{"compound": "alpha-quartz silica", "system": "Ir incorporated on the Si sublattice (Ir_Si), charge -2, spin 1/2, about C1 symmetry, nucleus: Ir with 4 O at 1.98 to 2.05 Å, part of the defect and with the most spin", "method": "HSE06", "remark": "transition-metal guests' couplings missed their lab check; much of the isotropic part may be the PAW potential's error; the PAW potential made test molecules' isotropic parts too large; the orbital term is left out, and may be large; the isotropic part lacks core polarization; in a test radical the isotropic part was over 25% off the all-electron value", "smallest-magnitude principal component of the Ir-193 HFC tensor [MHz]": -25.7, "intermediate-magnitude principal component of the Ir-193 HFC tensor [MHz]": -45.4, "largest-magnitude principal value of the ¹⁹³Ir hyperfine tensor [MHz]": -106}